Calculated properties

Within LDA on r2SCAN+rVV10 geometries, a metal-ferroelectric-metal stack of (111)-oriented Pca2_1 Hf0.5Zr0.5O2 and Rh(111) electrodes at zero bias (6 cation planes thick, ordered alloy, fcc Rh strained to fit the film, abrupt single-domain model, polarization counted from cubic fluorite, with 1/2 O removed and 1/2 N added for each outermost cation at its top interface, polarized toward the top interface) (remark: not checked against measurements; includes any change in the interface's reconstruction) is found to have an energy change from the stoichiometric interface (relative to O2 and N2 at 0 K, uncorrected) of 2.19 eV per O replaced.
Within DD-PBE0 on HSE06 geometries, Zn on Hf's site in HfSiO4 (I41/amd) (charge -1, spin 1/2, about Cs symmetry, nucleus: Si with 4 O at 1.57 to 1.67 Å, 1.67 Å from the atom with the most spin) (remark: this charge is never the stable one; the isotropic part lacks core polarization) is found to have a ²⁹Si isotropic hyperfine coupling constant of 28.5 MHz and a ²⁹Si dipolar hyperfine coupling T (A∥ = a_iso + 2T) of -0.81 MHz.
An ordered monolayer of the sulfonic acid C8H18O3S (R-SO3H → RSO3* + H*, R = octyl, H* on a surface anion) on bare (100) surface of MgO (4.55 molecules per nm², 2 per cell) was studied in rev-vdW-DF2 (remark: this kind of calculation missed its lab check), where its d_SAM (top uncoated-surface atom to top adsorbate atom, excl. H) equals 11.2 angstrom.
the net deposition reaction TiI4 (g) + 4 SiH3Cl (g) -> TiSi2 (s) + 2 SiCl2 (g) + 6 H2 (g) + 2 I2 (g) was studied in r2SCAN+rVV10//rev-vdW-DF2 (remark: this method missed its lab check, putting depositions too far uphill), where its electronic energy change of the reaction, ΔE equals 6.26 eV, its ΔrG at 200 °C, pi = 1 bar for every gas equals 3.25 eV, its ΔrG at 300 °C, pi = 1 bar for every gas equals 2.69 eV and its ΔrG at 400 °C, pi = 1 bar for every gas equals 2.13 eV.
the third transition state in the aqueous cleavage of the Si-O bond of Si(CH2CH2CF3)(OH)2-OSiH3 (a cluster model of a low-k film or a silane's monolayer) by water (helped by H3PO4) (3 further explicit waters, etchant at 1 mol/L, associative path; at this point: Si-O breaks and H transfer) was studied in B3LYP-D4/C-PCM, where its distance between the central Si and the leaving O equals 1.937 angstrom and its imaginary frequency magnitude equals 683 1/cm.
Within HSE06 on r2SCAN geometries, a Zn atom (neighbours O at 1.96, 1.97, 2.01 and 2.02 Å; nearest metal Zn at 2.75 Å; 2.35 Å from the defect) at interstitial H (charge +1; as a hydroxyl; nearest metals Zn at 2.3 Å, In at 2.6 Å, In at 2.7 Å, In at 2.7 Å and In at 2.8 Å) in indium zinc oxide (amorphous, 2 In per 1 Zn) (remark: such values missed their lab check; a learned potential made the glass; the structure isn't a minimum in HSE06) is found to have a ⁶⁷Zn C_Q of -16.0 MHz and a η (EFG) of 0.15.
Within HSE06 on r2SCAN+rVV10 geometries, Mg in place of Hf at the 180° domain wall on (100) in polar orthorhombic (Pca21) Hf0.5Zr0.5O2 (with the tetragonal pattern reversed and the polar layers in register, cations ordered in planes that alternate along c, charge -2, defect at (0, 0, 0) of the non-polar parent's cell, one defect per 51 Å² of wall) (remark: not checked against measurements; the wall slides freely from some places; uncorrected for its images' field, which can attract the wall) is found to have an energy of attraction between the defect and the domain wall (negative if they repel) of 0.279 eV.
A Ga atom (bonded to 5 O; to 4 O without the defect; 4.00 Å from the defect) at interstitial H (charge -1; as H on metal; nearest metals Zn at 1.7 Å, Zn at 1.7 Å, Ga at 2.6 Å, Ga at 3.1 Å and In at 3.3 Å) in non-crystalline In–Ga–Zn oxide with [In]:[Ga]:[Zn] = 1:4:1 was studied in DFT (r2SCAN) (remark: not checked against measurements; a learned potential made the glass; usually not the lowest form at this charge; without the cell's charged background, about 0.2 eV higher per unit of positive charge; with the core hole its sign may differ), where its Ga 1s binding energy shift in the initial-state approximation, relative to the Ga mean in the pristine film equals 0.19 eV and its initial-state ΔBE(Ga 1s) vs. the same atom without the defect equals -0.15 eV.
Br trapped at a vacancy of Al in AuAl2 (Fm-3m) (Br next to 4 Au and 6 Al) was studied in r2SCAN+rVV10 on rescaled r2SCAN geometries (remark: not checked against measurements; the lowest interstitial has a host atom off its site, which may take a high barrier to reach; in the undisturbed crystal it would dissolve less, bind to vacancies much more strongly and perhaps move faster), where its binding energy Eb between the vacancy and the Br interstitial (zero-point vibrations omitted, positive if binding is favourable) equals 2.63 eV and its Br–vacancy binding energy (relative to interstitial Br, positive for attraction, with r2SCAN ZPE correction) equals 2.63 eV.
Within DFT (r2SCAN), the Zn_Ga-N_O associate in β-Ga2O3 (C2/m) (in its lowest form at each charge) (remark: the pair may not be bound; the supercell may bias an open shell's anisotropy; not checked against measurements) is found to have a sensitivity of the defect formation energy to biaxial tensile strain in the (001) plane, charge state -1, electron chemical potential at the VBM of -129 meV/% and a strain derivative of the defect formation energy under uniaxial tension along [100], charge state -1, Fermi level at the VBM of -28 meV/%.
Within r2SCAN+rVV10, the band of the antisymmetric deformation of CH3 bonded to Si (mixed with the umbrella of CH3 bonded to N; 4 modes per cell) at the reacting site after the step SiMe2(NMe2)2 → SiMe2(NMe2)* + NMe2* on bare monoclinic HfO2(-111) (1.3 nm² cell) (remark: such values missed their lab check in r2SCAN+rVV10; the product may have lower forms) is found to have a lowest harmonic normal-mode frequency within the band of 1427 1/cm and a highest harmonic normal-mode frequency within the band of 1445 1/cm.
H abstraction from adsorbed AlH(N(CH3)3) to give adsorbed Al(N(CH3)3) and adsorbed H on the Al-terminated Ni2Al3(10-11) surface was studied in optB88-vdW//rev-vdW-DF2 (remark: this method puts whole depositions too far uphill), where its ΔE of reaction with adsorbates at infinite separation equals -0.31 eV.
Within RPBE//r2SCAN+rVV10, the etch step (*O)SiF2(CH3) + H2O(g) → *OH + SiF2(CH3)(OH)(g) (H2O breaking the last Si-O back bond) on hydroxylated α-cristobalite SiO2(101) (4.9 OH/nm², single silanols) (1.63 nm² cell) (remark: r2SCAN+rVV10 missed its lab check on barriers) is found to have a reaction barrier measured from the adsorbed initial state of 1.54 eV, a transition-state energy relative to the separated reactants of 1.30 eV and a ΔE‡_rev (adsorbed products → TS) of 1.48 eV.
interstitial H near the interface of Al2O3 on As-terminated GaAs(001) (8.8 Å into the GaAs from interface 1, the upper As-terminated (001) face of GaAs against Al2O3, bonded to 1 As + 1 Ga at charge +1, bonded to 1 Ga at charge -1) was studied in hybrid DFT (HSE06) (remark: one site in one model; this method missed its lab check), where its effective correlation energy U (negative for negative-U behavior), charge state 0 equals -0.90 eV.
Within DFT (PBEsol), the Mg–vacancy pair moving on the Y sublattice in cubic Y2O3 (Ia-3) (path: the lowest for long-range travel, charge -4) (remark: the pair may not be bound; a rival form or path lies close; not checked against measurements) is found to have a migration volume (positive if pressure raises the barrier) of -4.2 Å^3, a minimum ∂Em/∂ε_biax over orientations, (001) plane, tensile strain positive of -36 meV/%, a rate of change of the diffusion barrier with equibiaxial tensile strain in the (001) plane, highest value over orientations of 186 meV/%, a min. dE_m/dε over orientations (uniaxial stress ∥ [110], tensile ε > 0) of -51 meV/% and a maximum strain derivative of the migration barrier over orientations, uniaxial stress along [110] (tensile strain positive) of 100 meV/%.
a free-standing (011) slab of polar orthorhombic (Pca21) ZrO2 with 8 cation layers (polar axis c, with 4 H2O taken up on each face and 1 × (H⁺ taken off on the positive face and H⁺ added on the negative face) per 38 Å² cell) was studied in LDA on r2SCAN+rVV10 geometries (remark: not checked against measurements; some molecules are loosely bound and turn easily; sensitive to the arrangement of H), where its vacuum level difference between the polar faces (positive minus negative) equals 1.21 eV.